## intermetallic CaNi<sub>2</sub>Ga<sub>2</sub> [#129]
r²SCAN results
mean Bader charge on calcium atoms: 1.41 e
mean Bader charge on nickel atoms: -0.62 e
mean Bader charge on gallium atoms: -0.08 e

## F<sub>2</sub>I<sub>2</sub>Tc [#71]
r2SCAN+rVV10 results
mean Bader charge on technetium atoms: 1.44 e
mean Bader charge on iodine atoms: -0.05 e
mean Bader charge on fluorine atoms: -0.67 e

## (NH4)2Mg3(SO4)3(OH)2·2H2O [Cmc21]
r2SCAN+rVV10 results
mean Bader charge on nitrogen atoms: -1.16 e
mean Bader charge on hydrogen atoms: 0.55 e
mean Bader charge on magnesium atoms: 1.78 e
mean Bader charge on sulfur atoms: 4.10 e
mean Bader charge on oxygen atoms: -1.44 e

## KNiH<sub>9</sub>C<sub>2</sub>O<sub>10</sub> [#2]
r2SCAN+U results
mean Bader charge on potassium atoms: 0.90 e
mean Bader charge on nickel atoms: 1.41 e
mean Bader charge on hydrogen atoms: 0.64 e
mean Bader charge on carbon atoms: 2.36 e
mean Bader charge on oxygen atoms: -1.28 e

## Bi<sub>2</sub>CdCoO<sub>6</sub> (bismuth cadmium cobalt oxide) [#1]
r2SCAN+U results
mean Bader charge on bismuth atoms: 2.25 e
mean Bader charge on cadmium atoms: 1.29 e
mean Bader charge on cobalt atoms: 1.42 e
mean Bader charge on oxygen atoms: -1.20 e

## C24H16Cl2CuN2O4 [P-1]
r2SCAN+rVV10 results
mean Bader charge on nitrogen atoms: -1.31 e
mean Bader charge on hydrogen atoms: 0.10 e
mean Bader charge on copper atoms: 1.16 e
mean Bader charge on carbon atoms: 0.23 e
mean Bader charge on oxygen atoms: -1.24 e
mean Bader charge on chlorine atoms: -0.28 e

## CoMn<sub>5</sub>O<sub>24</sub>P<sub>6</sub> [#1]
r2SCAN+U results
mean Bader charge on cobalt atoms: 1.89 e
mean Bader charge on manganese atoms: 1.91 e
mean Bader charge on phosphorus atoms: 3.90 e
mean Bader charge on oxygen atoms: -1.45 e

## ScTaGa [P4/nmm]
r²SCAN results
mean Bader charge on scandium atoms: 1.54 e
mean Bader charge on tantalum atoms: 0.08 e
mean Bader charge on gallium atoms: -1.62 e

## CaMnIn<sub>4</sub>Se<sub>8</sub> (calcium manganese indium selenide) [#160]
r2SCAN+rVV10 results
mean Bader charge on calcium atoms: 1.47 e
mean Bader charge on manganese atoms: 1.20 e
mean Bader charge on indium atoms: 1.24 e
mean Bader charge on selenium atoms: -0.95 e

## Cl<sub>2</sub>Cs<sub>5</sub>PS<sub>4</sub> [#38]
r2SCAN+rVV10 results
mean Bader charge on cesium atoms: 0.83 e
mean Bader charge on phosphorus atoms: 1.59 e
mean Bader charge on sulfur atoms: -1.01 e
mean Bader charge on chlorine atoms: -0.85 e

## LiPmPtSn [F-43m]
r²SCAN results
mean Bader charge on lithium atoms: 0.85 e
mean Bader charge on promethium atoms: 1.40 e
mean Bader charge on platinum atoms: -1.75 e
mean Bader charge on tin atoms: -0.49 e

## Ba<sub>2</sub>PaIrO<sub>6</sub> (barium protactinium iridium oxide) [#225]
r²SCAN results
mean Bader charge on barium atoms: 1.59 e
mean Bader charge on protactinium atoms: 2.79 e
mean Bader charge on iridium atoms: 1.50 e
mean Bader charge on oxygen atoms: -1.24 e

## intermetallic Ca<sub>2</sub>LaNi<sub>4</sub>Al<sub>2</sub> [#12]
r²SCAN results
mean Bader charge on calcium atoms: 1.29 e
mean Bader charge on lanthanum atoms: 1.37 e
mean Bader charge on nickel atoms: -1.49 e
mean Bader charge on aluminum atoms: 1.02 e

## Cl<sub>2</sub>I<sub>4</sub>ThTl<sub>2</sub> [#12]
r2SCAN+rVV10 results
mean Bader charge on thallium atoms: 0.70 e
mean Bader charge on thorium atoms: 2.37 e
mean Bader charge on iodine atoms: -0.59 e
mean Bader charge on chlorine atoms: -0.70 e

## Pt6Cu5B [Immm]
r²SCAN results
mean Bader charge on platinum atoms: -0.38 e
mean Bader charge on copper atoms: 0.38 e
mean Bader charge on boron atoms: 0.37 e

## B<sub>2</sub>Ca<sub>2</sub>Pd<sub>6</sub>PtSr [#166]
r²SCAN results
mean Bader charge on strontium atoms: 1.36 e
mean Bader charge on calcium atoms: 1.38 e
mean Bader charge on palladium atoms: -0.53 e
mean Bader charge on platinum atoms: -1.12 e
mean Bader charge on boron atoms: 0.09 e

## FeSi<sub>3</sub> (iron silicide) [#11]
r²SCAN results
mean Bader charge on iron atoms: -0.69 e
mean Bader charge on silicon atoms: 0.23 e

## LiCo<sub>6</sub>Ge<sub>6</sub> (lithium cobalt germanide) [#191]
r²SCAN results
mean Bader charge on lithium atoms: 0.88 e
mean Bader charge on cobalt atoms: -0.16 e
mean Bader charge on germanium atoms: 0.02 e

## intermetallic Sc<sub>2</sub>ZrAu<sub>2</sub> [#127]
r²SCAN results
mean Bader charge on scandium atoms: 1.59 e
mean Bader charge on zirconium atoms: 0.79 e
mean Bader charge on gold atoms: -1.98 e

## CN<sub>3</sub>Zr<sub>4</sub> [#166]
r²SCAN results
mean Bader charge on zirconium atoms: 2.00 e
mean Bader charge on carbon atoms: -2.16 e
mean Bader charge on nitrogen atoms: -1.95 e

## Fe<sub>2</sub>CoCuN (iron cobalt copper nitride) [#123]
r²SCAN results
mean Bader charge on iron atoms: 0.68 e
mean Bader charge on cobalt atoms: 0.40 e
mean Bader charge on copper atoms: -0.26 e
mean Bader charge on nitrogen atoms: -1.51 e

## ZrCrPt6 [P4/mmm]
r²SCAN results
mean Bader charge on zirconium atoms: 1.95 e
mean Bader charge on chromium atoms: 1.15 e
mean Bader charge on platinum atoms: -0.52 e

## intermetallic Ca<sub>2</sub>Ni<sub>5</sub>Zn<sub>5</sub> [#47]
r²SCAN results
mean Bader charge on calcium atoms: 1.37 e
mean Bader charge on nickel atoms: -0.44 e
mean Bader charge on zinc atoms: -0.11 e

## BMg<sub>2</sub>O<sub>5</sub>V [#55]
r2SCAN+U results
mean Bader charge on magnesium atoms: 1.76 e
mean Bader charge on vanadium atoms: 1.94 e
mean Bader charge on boron atoms: 2.41 e
mean Bader charge on oxygen atoms: -1.57 e

## ErNi10Si2 [P4/nmm]
r²SCAN results
mean Bader charge on erbium atoms: 1.67 e
mean Bader charge on nickel atoms: -0.24 e
mean Bader charge on silicon atoms: 0.38 e

## F<sub>2</sub>Mn<sub>3</sub>NpO<sub>6</sub> [#12]
r2SCAN+U results
mean Bader charge on manganese atoms: 1.80 e
mean Bader charge on neptunium atoms: 2.78 e
mean Bader charge on oxygen atoms: -1.09 e
mean Bader charge on fluorine atoms: -0.82 e

## Al<sub>2</sub>O<sub>12</sub>P<sub>3</sub>Tl<sub>3</sub> [#62]
r²SCAN results
mean Bader charge on thallium atoms: 0.82 e
mean Bader charge on aluminum atoms: 2.61 e
mean Bader charge on phosphorus atoms: 3.89 e
mean Bader charge on oxygen atoms: -1.61 e

## W2Mn3Si [P63/mmc]
r²SCAN results
mean Bader charge on tungsten atoms: 0.26 e
mean Bader charge on manganese atoms: 0.00 e
mean Bader charge on silicon atoms: -0.53 e

## CGe<sub>2</sub>Mn<sub>2</sub>Sc<sub>2</sub> [#12]
r²SCAN results
mean Bader charge on scandium atoms: 1.64 e
mean Bader charge on manganese atoms: 0.41 e
mean Bader charge on germanium atoms: -1.14 e
mean Bader charge on carbon atoms: -1.82 e

## CGe<sub>3</sub>Sc<sub>5</sub> [#193]
r²SCAN results
mean Bader charge on scandium atoms: 1.56 e
mean Bader charge on germanium atoms: -1.91 e
mean Bader charge on carbon atoms: -2.06 e

## H<sub>3</sub>O<sub>9</sub>P<sub>3</sub>Sb<sub>2</sub> [#2]
r²SCAN results
mean Bader charge on antimony atoms: 2.13 e
mean Bader charge on hydrogen atoms: -0.57 e
mean Bader charge on phosphorus atoms: 3.67 e
mean Bader charge on oxygen atoms: -1.51 e

## Ba<sub>2</sub>CuO<sub>7</sub>Si<sub>2</sub> [#113]
r²SCAN results
mean Bader charge on barium atoms: 1.65 e
mean Bader charge on copper atoms: 1.22 e
mean Bader charge on silicon atoms: 3.30 e
mean Bader charge on oxygen atoms: -1.59 e